Q: What does DFT-LDA give for Y-substituted wurtzite AlN (33.3% cation-site substitution) ((0001)-oriented film at 0% biaxial strain, single Al$_{32}$Y$_{16}$N$_{48}$ special quasirandom structure) (remark: not checked against measurements)?
A: The static relative permittivity ε$_{r}$ normal to c at constant strain is 10.71 and the static k value along c at fixed strain is 14.22.

Q: What does HSE06 (partly with r²SCAN force constants) + T-matrix and Boltzmann transport give for a substitutional iron impurity at the silicon site (Fe$_{\mathrm{Si}}$) in β-Si$_{3}$N$_{4}$ (within the relaxation time approximation at 300 K, 1 × 10^20 defects per cm^3, each with charge -1 and 5 unpaired electrons, no scattering by free carriers) (remark: the same calculation in r2SCAN missed its lab check on dopants that give free carriers; the defect's scattering is probably a little low; leaves out scattering by the defect's spin or reorientation; this method makes the pure crystal's conductivity far too high)?
A: The frequency below which phonons carry 50% of the heat is 3.2 THz and the phonon mean free path Λ corresponding to a normalized cumulative thermal conductivity of 50% is 420 nm.